DFT results

Crystal & Symmetry & Case & Method & Remark & Result \\
\hline
(112̄0) CdMnTe₂ surface & P3̄m1, no. 164 & 8.1 Å thin film & LDA & doubtful & average DOS within approximately ±0.2 eV of the Fermi level 0.198 states/eV per atom; DOS spin polarization near E_F 36.14 % \\
(101) KNi₂S₂ surface & I4/mmm, no. 139 & 11.0 Å thin film & r²SCAN & - & average DOS within approximately ±0.2 eV of the Fermi level 0.614 states/eV per atom; DOS spin polarization near E_F -27.27 %; largest on-site spin moment 0.978 Bohr magnetons \\
CoNi₂Si₆ & P3̄m1, no. 164 & - & LDA & - & average DOS within approximately ±0.2 eV of the Fermi level 0.210 states/eV per atom \\
NaTl & Fd3̄m, no. 227 & - & GGA-PBEsol & - & average DOS within approximately ±0.2 eV of the Fermi level 0.316 states/eV per atom; average Fermi velocity 7.095 10⁵ m/s \\
WP2 & C2/m & (110) surface, 11.6 Å film & GGA-PBE & - & average DOS within approximately ±0.2 eV of the Fermi level 0.462 states/eV per atom \\
(101̄0) anti-NiAs-type NbN surface & - & 10.3 Å thin film & rev-vdW-DF2 & - & average DOS within approximately ±0.2 eV of the Fermi level 0.518 states/eV per atom \\
(110) RuCoNiAl surface & F4̄3m, no. 216 & 8.1 Å thin film & GGA-PBEsol & - & average DOS within approximately ±0.2 eV of the Fermi level 1.303 states/eV per atom; DOS spin polarization near E_F -10.13 %; largest on-site spin moment 1.409 Bohr magnetons \\
(001) TaW₂Si₆ surface & Fmmm, no. 69 & 20.7 Å thin film & LDA & - & average DOS within approximately ±0.2 eV of the Fermi level 0.379 states/eV per atom \\